Calculated properties

* free-standing Hf0.5Zr0.5O2 slab (parent phase: polar orthorhombic Pca21, orientation: (001), cation layers: 6), polar along c, Hf and Zr alternating plane by plane, 1×2 supercell, 2 OH⁻ added to the positive end and 2 H⁺ added to the negative end of the polarization, 1 Mg replacing Hf and 1 missing O per 53 Å² cell, dopants placed in the middle layers: PBEsol on r2SCAN+rVV10 geometries (remark: not checked against measurements; the doped film is only metastable; includes a rearrangement of a face) Mg solution energy with rocksalt MgO as source and monoclinic HfO2 as sink 0.827 eV per Mg